Computed values

Formula; Symmetry; Case; Method; Remark; Result
C40 chromium disilicide; P6222; (10-10) face, 2 Si termination above Si, from the bulk band edges; r2SCAN meta-GGA; -; E_vac − E_VBM 4.55 eV
CuBO2; I-42d; V_Cu defect; r²SCAN with HSE06 band edges; "further charges may be stable; Its formation energy is below zero at every Fermi level, so either the crystal takes up this defect in bulk, or a competing phase that would limit it isn't listed"; PL band width W(300 K) for electron capture by the 0 state 0.61 eV
FeAl; P4/mmm; dilute Sn solute; r2SCAN meta-GGA; "it replaces Al; with a chemical potential of -0.29 eV for the replaced atom"; heat of solution with respect to the pure elemental solute 1.15 eV
Cu2C3N3H5I2; P-1; (-111) face, H termination above N, from the bulk band edges; HSE06 hybrid DFT; -; E_vac − E_VBM 6.02 eV
Cu2MgSiS4; Pmn21; interstitial H; HSE06 hybrid DFT; -; "trap level E_t − E_v (+1/−1) 1.24 eV; trap depth E_c − E_t (+1/−1) 1.83 eV"
InNbO4 (indium niobate); C2/m; hole self-trapping; r2SCAN meta-GGA; -; "trapping energy E_trap 0.64 eV; trap level above the valence band edge 1.76 eV; strain energy of the distorted lattice 1.12 eV"
AgTaO3; R-3c; -; r2SCAN meta-GGA; -; ΔE_f -2.23 eV/atom
Si2Se3S; Cm; (20-1) face, Se termination above Se and 2 Si, from the bulk band edges; HSE06 hybrid DFT; -; E_vac − E_VBM 6.21 eV
GeS (germanium monosulfide); Cmcm; -; HSE06 hybrid DFT; -; calculated monolayer energy gap 1.90 eV
corundum (alumina); -; Y_Al–La_Al complex; HSE06 hybrid DFT; -; "magnetic moment (q = +2) 2 μB; magnetic moment (q = +1) 1 μB; magnetic moment (q = 0) 0 μB; magnetic moment (q = -1) 1 μB"
BaMn3O6 (barium manganese oxide); C2/m; -; r2SCAN meta-GGA; -; calculated bandgap energy 0.00 eV
Co2SiO4; Pnma; (100) surface, ending in Co over 2 O, from the bulk band edges; HSE06 hybrid DFT; -; E_vac − E_VBM 5.95 eV